First-principles data

According to rev-vdW-DF2//r²SCAN+rVV10, the reaction [C2H5S]* + Ru(tmm)(CO)3 → [C2H5S]Ru(tmm)(CO)2* + CO (Ru(tmm)(CO)3 = tricarbonyl(trimethylenemethane)ruthenium) at a full inhibitor layer of ethanethiol (bound by EtSH → C2H5S* + ½ H2; 5.0 per nm²) on clean TiN(100) (1.78 nm² cell) (remark: not checked against measurements; an unconfirmed saddle; other bonds change too) has a transition-state energy (relative to the separated reactants) of 1.87 eV.

According to r²SCAN+rVV10, the reaction Si-O + H2O → Si-OH + H-O of one molecule with one Si-O bond in densified non-crystalline SiO₂ (at one 1.63 Å bond picked as typical, with the attacked Si bonded to 4 O, and the leaving O to 2 Si at an angle of 131° to the bond) (remark: the glass is a bond-switching model; the attacked bond doesn't fully break) has a zero-point correction to the transition-state energy (relative to the free gas and the empty glass) of 0.01 eV and a zero-point correction to the reaction energy (from the free gas and the empty glass) of 0.13 eV.

At the LAK ΔSCF on r²SCAN geometries level, a Zn atom (with a share of the trapped electrons; neighbours O at 2.00, 2.03 and 2.10 Å; nearest metal Zn at 2.52 Å; 2.41 Å from the defect) at interstitial H (charge -1; as a hydroxyl; nearest metals Zn at 2.2 Å, Zn at 2.4 Å, Zn at 2.4 Å, Zn at 2.4 Å and Zn at 2.4 Å) in amorphous In-Zn oxide (In:Zn = 1:3) (remark: not checked against measurements; a learned potential made the glass; it may ionize in a larger cell; metals trap two of the electrons, and in HSE06 such forms are almost never as stable as charge +1; without the cell's charged background, about 0.2 eV higher per unit of positive charge) shows a core-level Zn 2p binding-energy shift (relative to its element's mean in the defect-free film) of -0.22 eV.

At the ωB97X-D3(BJ) level, gaseous Ge(SiCl3)Cl3 (name: trichloro(trichlorosilyl)germane) shows a Ge-Si distance of 2.356 Å, a Ge-Cl distance (center to ligand) of 2.125 Å, a Cl-Ge-Cl angle of 108 degrees and a Cl-Ge-Si angle of 111 degrees.

At the B3LYP-D4/C-PCM level, the second TS of aqueous Sn–O bond scission by the HF/H₃O⁺ pair in Sn(OH)₂F-OSn(OH)₃ (a molecular model of SnO₂) (3 further explicit waters, etchant at 1 mol/L, its parts already together, a path on which the metal first binds the new group; at this point: 2 H transfers) shows a Sn-O distance (bond to the leaving group) of 2.329 Å and a magnitude of the imaginary frequency of 427 cm-1.

According to binary-encounter-Bethe (BEB) theory on Hartree-Fock orbitals with an ωB97M-V threshold, gaseous HfCl(OMe)2 (name: chlorodimethoxohafnium) (remark: not checked against measurements; Hartree-Fock's electronic state may differ from DFT's) has a peak total electron-impact ionization cross section of 15.7 Å² and an electron energy at the peak of the ionization cross section of 78 eV.

According to r²SCAN-D4//ωB97X-D3(BJ), the product complex of the gas-phase reaction HfI4 + Si(OCH3)(OSiH3)3 → Hf(OSi(OSiH3)3)I3 + CH3I (singlet; second reactant: a molecular model of a methoxy group; surface modeled: silica) (remark: not checked against measurements) has an enthalpy at 298 K relative to the separated reactants of -94.1 kJ/mol.

At the HSE06 + one-dimensional multiphonon theory level, a Ga atom occupying a Hf lattice site in HfO₄Zr (Pc) (net spin 2 μB at charge +1 and 1 μB at charge 0, in a metastable form at charge +1) (remark: the same atoms are lower as another defect; the host also self-traps holes; from an extrapolated curve; near or past the s-wave limit, so it only shows fast capture; such values missed their lab check badly, and real capture can be far faster) shows a direct multiphonon capture cross-section at 300 K (hole capture at charge 0) of 3e-15 cm², a direct multiphonon capture cross-section at 150 K (hole capture at charge 0) of 1.8e-15 cm², a direct multiphonon capture cross-section at 450 K (hole capture at charge 0) of 3.9e-15 cm², a direct multiphonon capture coefficient at 300 K (hole capture at charge 0) of 2.2e-08 cm³/s and an activation energy of the capture cross-section near 300 K (hole capture at charge 0) of 0.02 eV.